{"formula": "NiAl", "sg": "Pm-3m", "case": "K on Al's site", "xc": "r2SCAN meta-GGA", "remark": "not checked against measurements", "defect formation energy of dissolved K, chemical potentials fixed by bulk K and bulk Al [eV]": 6.41}
{"formula": "ZrO₂ in the monoclinic P21/c phase, Gd substituting on 12.5% of cation sites and F on 6.25% of anion sites", "case": "cell and ions relaxed to zero stress, single Zr₂₈Gd₄O₆₀F₄ SQS cell", "xc": "r2SCAN meta-GGA", "remark": "not checked against measurements", "relative energy with respect to the ferroelectric Pca2_1 phase [meV per formula unit]": -37.0}
{"formula": "Ti–O bond cleavage by F⁻ in the titanium silicate cluster model TiF₃-OSi(OH)₃ in aqueous solution", "case": "3 additional explicit water molecules, 1 M etchant, pathway in which the metal first binds the incoming group", "xc": "ωB97M-V/C-PCM//B3LYP-D4", "remark": "this method missed its lab check; includes the metal's uptake of water; the metal may hold too few waters; forms with a further bridge, which can be much lower, were left out", "reactant-complex free energy at 25 °C, referenced to the free reactants [kJ/mol]": -79.9, "G(TS1) − ΣG(isolated reactants) at 25 °C (Ti–F bond formation and 2 H transfers) [kJ/mol]": -36.4, "relative Gibbs energy ΔG of the intermediate (bond uncleaved, incoming non-water group bound to the metal, 25 °C, separated reactants as zero) [kJ/mol]": -79.3, "free energy of the product complex with respect to the isolated reactants at 25 °C [kJ/mol]": -83.0}
{"formula": "Ti (titanium)", "sg": "P6₃/mmc", "case": "free-standing [0001] NW (diameter 0.58 nm), 7 atoms per unit cell", "xc": "RPBE on rescaled r2SCAN geometries", "remark": "partly reconstructed from the ideal cut; a lower magnetic state may have been missed", "N(EF) (with broadening, EF within the gap) [states/(eV atom)]": 0.778}
{"formula": "4H-SiC", "sg": "P63mc", "case": "Al on Si's site next to a vacancy of C, on the hexagonal site of C and the quasi-cubic site of Si, net spin 1 μB at charge 0 and 0 μB at charge -1", "xc": "HSE06 hybrid DFT", "remark": "the spin is unsure; such energies were too low in their lab check", "vertical emission energy for radiative capture of an electron by the defect in charge state 0 [eV]": 0.25, "vertical optical ionization energy, electron to the conduction band, initial charge state -1 [eV]": 1.30, "vertical photoluminescence energy for hole capture at charge -1 [eV]": 1.84, "vertical photoionization energy for hole emission from charge state 0 [eV]": 2.89}
{"formula": "GaAs (gallium(III) arsenide)", "case": "Ti_Ga center, q = -1, S = 2/2, without phonon–carrier scattering, n_def = 1×10²⁰ cm⁻³", "xc": "r2SCAN + T-matrix and Boltzmann transport", "remark": "this method missed its lab check on dopants that give free carriers; the defect's scattering is probably a little low; leaves out scattering by the defect's spin or reorientation", "phonon thermal conductivity at 300 K with mean free paths limited to 20 nm by boundary scattering [W m-1 K-1]": 6.20, "phonon thermal conductivity at 300 K with mean free paths limited to 100 nm by boundary scattering [W m-1 K-1]": 12.5, "phonon thermal conductivity at 300 K with mean free paths limited to 1000 nm by boundary scattering [W m-1 K-1]": 21.3}
{"formula": "splitting of Co(CO)₃(NO)* into Co(CO)₃* and NO* on the silicon-terminated (111) face of CoSi₂ already carrying 5.4 adsorbed iodine atoms per square nanometer", "case": "1.12 nm² surface supercell", "xc": "harmonic transition-state theory on rev-vdW-DF2", "remark": "this method missed its lab check on clean surfaces' barriers; only an estimate, as no saddle converged; may be too fast, as any rise to the separated fragments isn't counted", "log10 k_fwd (s⁻¹) at 200 °C": -0.9, "log10 k_fwd (s⁻¹) at 300 °C": 1.3, "log10 k_fwd (s⁻¹) at 400 °C": 2.8, "log10 of the reactive uptake coefficient at 300 °C, excluding site blocking by the layer": -13.1}
{"formula": "the reaction SiClI* → SiCl* + I* on Sc/Si-terminated ScSi(010) (axes c < a < b)", "xc": "harmonic transition-state theory on r2SCAN+rVV10//rev-vdW-DF2", "remark": "the same calculation in rev-vdW-DF2 missed its lab check on barriers", "log10 k_fwd (s⁻¹) at 200 °C": 9.8, "log10 k_fwd (s⁻¹) at 300 °C": 10.4, "log10 k_fwd (s⁻¹) at 400 °C": 10.7}
{"formula": "clean CuO(111) surface", "case": "reaction Cu* + ZrCl4(g) → [1 Zr in Cu's place, with 2 Cl adsorbed]* + CuCl2(g) at a top Cu atom (originally bonded to 3 O), surface unit cell of 1.39 nm²", "xc": "HSE06-D3(BJ)//r2SCAN+rVV10", "remark": "not checked against measurements; a lower magnetic state may exist; r2SCAN+rVV10 distorts this crystal's cell", "calculated reaction energy of the conversion reaction [eV]": -1.92}
{"formula": "amorphous 3:1:1 indium-gallium-zinc oxide", "case": "O atom (bonded to 1 In, 1 Ga and 2 Zn; 2.49 Å from the defect) at an O vacancy holding one H (charge +1; as H on metal; the missing O was bonded to 3 In; nearest metals In at 2.0 Å, In at 2.1 Å, In at 2.3 Å, Zn at 2.8 Å and Ga at 3.3 Å)", "xc": "r2SCAN meta-GGA", "remark": "not checked against measurements; a learned potential made the glass; includes a lasting rearrangement of the glass; without the cell's charged background, about 0.2 eV higher per unit of positive charge; with the core hole its sign may differ", "initial-state ΔBE(O 1s) vs. the O mean in the defect-free film [eV]": 0.04, "initial-state O 1s core-level shift (CLS) from the same atom's binding energy in the pristine structure [eV]": -0.09}
{"formula": "α-cristobalite SiO₂(101) terminated by 4.9 non-geminal single silanol groups per nm²", "case": "reaction O-Co(C5H5)* + NH3 → O-Co(NH2)* + CpH (co-reactant's ligand exchange; following O-H* + CoCp2 → O-Co(C5H5)* + CpH; the grafted Co is bonded to one O and one OH of the surface), surface cell area 1.63 nm²", "xc": "r2SCAN+rVV10", "remark": "the reference surface isn't in its lowest form", "zero-point energy correction to the activation energy from the adsorbed state [eV]": -0.09}
{"formula": "Ti–O bond cleavage in TiF₃-OTi(OH)₃ (a cluster model of TiO₂) by HF in aqueous solution", "case": "3 additional explicit water molecules, 1 M etchant, pathway in which the metal first binds the incoming group", "xc": "r2SCAN-D4/SMD//B3LYP-D4", "remark": "this method missed its lab check; includes the metal's uptake of water; the metal may hold too few waters; forms with a further bridge, which can be much lower, were left out", "reactant-complex free energy at 25 °C, referenced to the free reactants [kJ/mol]": -40.3, "Gibbs free energy of the first transition state (Ti-F bond formation and H transfer) relative to the separated reactants at 25 °C [kJ/mol]": -12.0, "ΔG of the first intermediate (bond unbroken, new non-aqua ligand on the metal) vs. separated reactants at 25 °C [kJ/mol]": -75.7, "ΔG‡(TS2, H transfer) measured from the separated reactants at 25 °C [kJ/mol]": -40.5, "relative Gibbs energy ΔG of INT2 (bond uncleaved, incoming non-water group bound to the metal, 25 °C, separated reactants as zero) [kJ/mol]": -46.0, "Gibbs free energy of TS3 (Ti-O bond cleavage) relative to the separated reactants at 25 °C [kJ/mol]": -23.0}
{"formula": "one Nb atom on a free-standing octahedral (1T) TiS₂ monolayer missing one S atom from the upper face and a nearest S atom from the lower face", "xc": "r2SCAN+rVV10", "remark": "this method missed its lab check; includes a lasting relaxation of the sheet; the empty opening is metastable", "adsorption energy at the most stable site, relative to the isolated atom (positive = bound) [eV]": 5.85, "energy at the penetration transition state, referenced to the free atom [eV]": -4.72, "relative energy of the deepest site (zero: Nb atom in its bulk) [eV]": 0.91, "transition-state energy for passing through the sheet, relative to bulk Nb [eV]": 2.04, "most favorable site energy, adatom on the perfect sheet as reference [eV]": -0.25, "transition-state energy for passing through the sheet, relative to an adatom on the pristine sheet [eV]": 0.88}
{"formula": "bare Ir(111)", "case": "O atom (in O3Ru; bonded to Ru, and to Ir of the surface; one of 2 alike) of the adsorbed product of the step RuO4 → RuO3* + O*, coverage 0.98 per nm²", "xc": "r2SCAN on r2SCAN+rVV10 geometries", "remark": "the product may have lower forms", "ground-state Bader charge of O [e]": -0.74, "O Bader charge (core-hole state, incl. hole charge) [e]": -0.58, "Bader electrons gained by the adsorbate upon core-hole creation (overestimates the charge transfer)": 0.86}
{"formula": "single magnesium adatom at an A-type step, with its square microfacet, on Re(0001)", "xc": "DFT (PBEsol)", "remark": "the same calculation in r2SCAN+rVV10 missed its lab check on metal adatoms", "atomic adsorption energy at the ascending step edge, relative to the free atom (negative if bound) [eV]": -2.898}
{"formula": "adsorbate-free Ru(0001)", "case": "band of the C-H stretch of CH3 bonded to N (the 7th highest in wavenumber of 7 such; one mode per cell) at the reacting site after the step Ta(NMe2)5 → Ta(NMe2)4* + NMe2*, 1.0 nm² supercell", "xc": "rev-vdW-DF2", "remark": "not checked against measurements; the product may have lower forms", "infrared band strength per cell for out-of-plane polarisation [km/mol]": 0.2}